First-principles data

6R-calcium disilicide (R-3m, No. 166)
functional: RPBE + Boltzmann transport
remark: the same calculation in r2SCAN missed its lab check
phonon-limited electron mean free path at 295 K along the a axis, calculated as ρλ divided by the phonon-limited resistivity: 12.8 nm
λ_c at 295 K, electron mean free path from (ρλ)_c/ρ_ph,c: 26.0 nm
a-axis electron mean free path at 295 K (current-weighted average): 14.6 nm
current-weighted electron mean free path along the c axis at 295 K: 29.5 nm

L12 Rh3Zr
functional: r²SCAN + SOC + Boltzmann transport
remark: the same calculation in r2SCAN missed its lab check
electron mean free path at 295 K, ρλ/ρ_ph: 6.20 nm
current-weighted electron MFP at 295 K: 7.34 nm

D022 tantalum trialuminide, D022 structure
functional: r²SCAN + Boltzmann transport
remark: this method missed its lab check
phonon-limited electron mean free path at 295 K along the a axis, calculated as ρλ divided by the phonon-limited resistivity: 28.3 nm
λ_c at 295 K, electron mean free path from (ρλ)_c/ρ_ph,c: 19.3 nm
a-axis electron mean free path at 295 K (current-weighted average): 37.3 nm
current-weighted electron mean free path along the c axis at 295 K: 28.5 nm

D022 Al3Nb (I4/mmm), D022 structure
functional: r²SCAN + Boltzmann transport
remark: this method missed its lab check
phonon-limited electron mean free path at 295 K along the a axis, calculated as ρλ divided by the phonon-limited resistivity: 36.0 nm
λ_c at 295 K, electron mean free path from (ρλ)_c/ρ_ph,c: 29.6 nm
a-axis electron mean free path at 295 K (current-weighted average): 46.0 nm
current-weighted electron mean free path along the c axis at 295 K: 47.0 nm